DFT results

alpha-stannous oxide, fluorine–sodium complex (F_O–Na_Sn), q = 0 by r2SCAN meta-GGA => Bader atomic charge at a single Sn site (distance to defect centre: 4.0 Å) 1.31 e, mean Bader charge on 3 Sn atoms at 4.7 Å from the defect centre 1.31 e, Bader atomic charge at a single O site (distance to defect centre: 5.1 Å) -1.32 e
hydroxylated rutile SnO2(110), with 4.7 terminal OH and 4.7 bridging OH per nm², Sn atom (in C4H12N2Sn; bonded to 2 N, and to 2 O of the surface) of the adsorbed product of the step O-H* + O-Sn(NMe2)3* → (O)2Sn(NMe2)2* + HNMe2 (earlier: Sn(NMe2)4 binds at O-H and loses NMe2 as HNMe2), coverage 0.78 per nm² by r2SCAN on r2SCAN+rVV10 geometries (remark: the product may have lower forms) => Sn Bader charge (ground state) 2.21 e, Bader atomic charge q(Sn) in the core-hole final state, hole charge counted 2.44 e, ΔN_Bader of the adsorbate (core-hole state minus ground state, overestimates charge transfer) 0.36
an extra Sn atom in amorphous Ta3N5, charge +3, mean over cells' lowest sites by r2SCAN meta-GGA (remark: a learned potential made the glass; charge or spin leaves the guest in some cells) => Bader charge on the Sn atom 2.01 e, total spin moment M_tot 1 μ_B
Mo3Si in Pm-3n, Sn migration by the vacancy mechanism, on Mo's site, paired with a vacancy of Mo by r2SCAN meta-GGA => QTAIM charge of Sn in the ground-state configuration 0.24 e, magnetic moment of Sn in the lowest-energy state 0 μ_B, relaxation volume Ω_rel of the lowest-energy state -0.5 Å3, minimum Sn-Si distance in the ground state 2.71 angstrom, minimum Sn-Mo distance in the ground state 2.82 angstrom
interstitial Sn in amorphous ZrO2, net charge +4, mean of the cells by r2SCAN meta-GGA (remark: a learned potential made the glass) => Q_Bader(Sn) at the initial minimum of the migration path 2.56 e, M_tot at the migration IS 0.0 μ_B, Sn nearest-neighbor distance before migration 2.01 angstrom, E_strain of the glass (initial state of migration) 7.36 eV
interstitial Sn in amorphous W36Si14N50, relaxation started from the biggest holes in the network, averaged over sites by r2SCAN meta-GGA (remark: a learned potential made the glass) => net atomic charge of Sn from Bader analysis, saddle point of the easiest hop 1.09 e, V_Bader(Sn) at the lowest-barrier saddle point 18.4 Å3, magnetic moment of Sn at the saddle point of the lowest-barrier hop 0 μ_B, nearest-neighbor distance of Sn at the saddle point of the lowest-barrier hop 2.20 angstrom
interstitial Sn in amorphous Zr41Si11N48, relaxation started from the biggest holes in the network, averaged over sites by r2SCAN meta-GGA (remark: a learned potential made the glass) => net atomic charge of Sn from Bader analysis, saddle point of the easiest hop -0.43 e, V_Bader(Sn) at the lowest-barrier saddle point 26.7 Å3, magnetic moment of Sn at the saddle point of the lowest-barrier hop 0 μ_B, nearest-neighbor distance of Sn at the saddle point of the lowest-barrier hop 2.48 angstrom